Computed values

## interface of Al0.5In0.5As with Ga0.6875In0.3125Sb grown on In0.875Al0.125As(110)
HSE06 + spin-orbit coupling results
CBO (Ga0.6875In0.3125Sb − Al0.5In0.5As): 0.387 eV
calculated E_g(Al0.5In0.5As): 0.990 eV

## interface of Ge with Cd0.5625Zn0.4375S grown on Ge(110)
HSE06 + spin-orbit coupling results
remark: this method failed a lab check: barrier for electrons
CBO (Cd0.5625Zn0.4375S − Ge): -0.266 eV

## In0.1875Ga0.8125P/ZnS on In0.125Ga0.875P(110)
HSE06 + spin-orbit coupling results
remark: this method failed a lab check: barrier for electrons
CBO (ZnS − In0.1875Ga0.8125P): -0.0926 eV

## interface of SrSnO3 with LaInO3 grown on LaInO3(001)
a dielectric-dependent hybrid + spin-orbit coupling results
remark: this method failed a lab check: barrier for electrons
CBO (LaInO3 − SrSnO3): 1.49 eV

## interface of Ga0.3125Al0.6875N with Ga0.875In0.125N grown on GaN(0001)
HSE06 + spin-orbit coupling results
CBO (Ga0.875In0.125N − Ga0.3125Al0.6875N): -1.17 eV
calculated E_g(Ga0.3125Al0.6875N): 4.45 eV
calculated E_g(Ga0.875In0.125N): 2.75 eV

## interface of AgNbO3 with NaSb0.75Ta0.25O3 grown on LSAT(001)
a dielectric-dependent hybrid + spin-orbit coupling results
remark: this method failed a lab check: barrier for electrons
CBO (NaSb0.75Ta0.25O3 − AgNbO3): 0.825 eV

## interface of Cd0.3125Hg0.6875Te with Hg0.375Cd0.625S0.3125Te0.6875 grown on CdTe(001)
HSE06 + spin-orbit coupling results
CBO (Hg0.375Cd0.625S0.3125Te0.6875 − Cd0.3125Hg0.6875Te): 0.155 eV
VBO (Cd0.3125Hg0.6875Te − Hg0.375Cd0.625S0.3125Te0.6875): 0.212 eV
calculated E_g(Cd0.3125Hg0.6875Te): 0.105 eV
calculated E_g(Hg0.375Cd0.625S0.3125Te0.6875): 0.472 eV

## Hg0.6875Cd0.3125Te/Hg0.375Cd0.625Se0.625Te0.375 on CdTe(001)
HSE06 + spin-orbit coupling results
CBO (Hg0.375Cd0.625Se0.625Te0.375 − Hg0.6875Cd0.3125Te): -0.0186 eV
VBO (Hg0.6875Cd0.3125Te − Hg0.375Cd0.625Se0.625Te0.375): 0.306 eV
calculated E_g(Hg0.6875Cd0.3125Te): 0.105 eV
calculated E_g(Hg0.375Cd0.625Se0.625Te0.375): 0.393 eV